Task: estimate the HSE result for Mg2O8PtSn2 in #12.
Answer: E_form -1.74 eV atom⁻¹

Task: estimate the r²SCAN result for BaO6Ta2 in #63.
Answer: E_form -3.28 eV atom⁻¹

Task: estimate the r²SCAN result for Be3Ir4Zn in #123.
Answer: E_form -0.47 eV atom⁻¹

Task: estimate the r²SCAN result for CuS4Ta2 in #31.
Answer: E_form -1.09 eV atom⁻¹

Q: What does r²SCAN give for IMgPSr in #156?
A: The E_form is -1.34 eV atom⁻¹.

Q: What does HSEsol give for Al2AsSb in #122?
A: The E_form is -0.42 eV atom⁻¹.

Q: What does r2SCAN+D4 give for Br2Cl6I3Sb in #2?
A: The E_form is -0.51 eV atom⁻¹.

Q: What does r²SCAN give for Co2InSc2 in #127?
A: The E_form is -0.29 eV atom⁻¹.